| crystal | system | method | remark | momentum-transfer cross section at 100 eV [Å²] | momentum-transfer cross section at 300 eV [Å²] | momentum-transfer cross section at 1000 eV [Å²] | momentum-transfer cross section at 3000 eV [Å²] |
|---|---|---|---|---|---|---|---|
| cobalt–lanthanum neutral-atom pair in isolation | lowest-lying state found, classical elastic scattering, repulsive part of the interaction, vs. relative kinetic energy | scalar-relativistic MP2 | not checked against measurements; less sure, as one determinant describes the pair poorly; far from CCSD(T), as second order isn't enough | 3.96 | 2.66 | 1.54 | 0.818 |
| an isolated pair of neutral La and Au atoms | lowest electronic state found, classical scattering by the repulsive part of the potential, by centre-of-mass energy | scalar-relativistic LDA | not checked against measurements | 5.60 | 3.79 | 2.27 | 1.29 |
| beryllium–arsenic neutral-atom pair in isolation | lowest-lying state found, classical elastic scattering, repulsive part of the interaction, vs. relative kinetic energy | scalar-relativistic LDA | not checked against measurements | 1.94 | 1.02 | 0.438 | 0.169 |
| strontium–bismuth neutral-atom pair in isolation | lowest-lying state found, classical elastic scattering, repulsive part of the interaction, vs. relative kinetic energy | scalar-relativistic MP2 | not checked against measurements; less sure, as one determinant describes the pair poorly | 5.98 | 3.71 | 2.08 | 1.13 |